When hexagonal Hf5N6Zr in P63/mmc is calculated with DFT-r2SCAN, the density is 12.62 g/cm³, the energy above competing phases is 0 meV/atom, the cohesive energy is 7.45 eV/atom and the states at Fermi level is 0.08 per eV per atom.
When the (0001) surface of MnAs2O6 in P-31m (on: cation) is calculated with r2SCAN+U, the adsorption energy of CO on a metal or metalloid ion is -0.67 eV, the adsorption energy of H2O on a metal or metalloid ion is -1.24 eV and the adsorption energy of CO on a metal or metalloid ion less that of H2O is 0.57 eV.